DFT results

| Crystal | Space group | Theory | Result |
|---|---|---|---|
| Li4CuCl5 | No. 12 | DFT (PBEsol) | density 2.76 g/cm³ |
| Sc3Ni3Al4 | Im-3m | DFT (r2SCAN) | density 4.24 g/cm³; formation energy with respect to competing phases 197 meV per atom; E_coh 4.50 eV per atom; density of states at the Fermi level 0.56 per eV per atom |